the gas-phase reaction SiH3(NSi2H6) → SiH2 + disilazane, NSi2H6: disilylamido / CCSD(T)//PBE0-D3(BJ) (remark: not checked against measurements) / activation enthalpy at 298 K (one step): 297.5 kJ/mol
gas-phase oxidative addition MoCp2 + NH3 → MoH(NH2)Cp2 / PW6B95-D3(BJ)//ωB97X-D3(BJ) (remark: the same calculation in ωB97M-V missed its lab check on activation energies) / activation enthalpy at 298 K (from separated reactants, triplet path): 147.7 kJ/mol
the gas-phase reaction AlH2(Me-amd) → AlH2(CH3) + CH3NCNCH3, Me-amd: N,N'-dimethylacetamidinate / ωB97M-V//PBE0-D3(BJ) (remark: this method missed its lab check on main-group barriers; the saddle lies below the separated products; a bond opens before this saddle, over an unknown barrier) / activation enthalpy at 298 K (one step): 255.0 kJ/mol
gas-phase reaction Hf(NHMe)4 → HfH(NHMe)3 + HN=CH2 / r2SCAN-D4//PBE0-D3(BJ) (remark: not checked against measurements; the saddle lies below the separated products) / activation enthalpy at 298 K (one step): 167.2 kJ/mol